Computed values

one-shot HSE06 on r2SCAN+rVV10 orbitals and geometries gives a free-standing (001) film of 6 cation layers cut from α-PbO2-type (Pbcn) TiO2 (indexed on a 4.5 × 5.5 × 4.9 Å cell, 2×1 cell, with 3 H2O taken up on each face per 50 Å² cell) (remark: not checked against measurements; sensitive to the arrangement of H) a ΔIP vs. bare film (bulk VBM reference, mean of both surfaces) of -0.85 eV.

r2SCAN+rVV10 gives a freestanding (010)-oriented ZrO2 thin film 6 cation layers thick, cut from the ferroelectric orthorhombic Pca2_1 phase (polar axis along c, 1 O replaced by NH on each surface per 27 Å² cell) (remark: not checked against measurements; the bare film is only metastable; sensitive to the arrangement of H) a ΔIP vs. bare film (bulk VBM reference, mean of both surfaces) of -0.84 eV.

one-shot HSE06 on r2SCAN+rVV10 orbitals and geometries predicts that a theta-Al2O3 (010) slab model (space group C2/m, 10 cation layers, no substrate) (indices for (a, b, c) = (11.8, 2.9, 5.6) Å, 6 H2O(ads) per 64 Å² on each side) (remark: not checked against measurements; sensitive to the arrangement of H) has a ΔIP vs. bare film (bulk VBM reference, mean of both surfaces) of -2.71 eV.

one-shot HSE06 on r2SCAN+rVV10 orbitals and geometries predicts that a freestanding (101)-oriented Hf0.5Zr0.5O2 thin film 8 cation layers thick, cut from the ferroelectric orthorhombic Pca2_1 phase (polar c axis, alternating Hf and Zr planes, 1×2 supercell, 1 F⁻ adsorbed on the positive surface and 1 O replaced by F on the negative surface per 74 Å² cell) (remark: not checked against measurements; the bare film is only metastable) has a ΔIP vs. bare film (bulk VBM reference, mean of both surfaces) of 0.72 eV.